compound  case  theory  remark  result
reaction Rh(acac)(CO)2* → Rh(CO)2* + acac* on Rh(111) precovered with 10.2 Si per nm²  1.57 nm² cell, acac: acetylacetonate  harmonic transition-state theory on optB88-vdW//rev-vdW-DF2  the same calculation in rev-vdW-DF2 missed its lab check on clean surfaces' barriers; may be too fast, as any rise to the separated fragments isn't counted  log10 of the forward rate constant in s⁻¹ (200 °C) 10.9; log10 of the forward rate constant in s⁻¹ (300 °C) 11.3; log10 of the forward rate constant in s⁻¹ (400 °C) 11.7; log10 of the reaction probability per collision from the gas (300 °C) 0.0
the reaction MoCl* → Mo* + Cl* on Mo(321) precovered with 16.2 Si per nm²  1.11 nm² cell  harmonic transition-state theory on r²SCAN+rVV10//rev-vdW-DF2  the same calculation in rev-vdW-DF2 missed its lab check on clean surfaces' barriers; the surface itself rearranges  log10 of the forward rate constant in s⁻¹ (200 °C) 4.6; log10 of the forward rate constant in s⁻¹ (300 °C) 5.9; log10 of the forward rate constant in s⁻¹ (400 °C) 6.9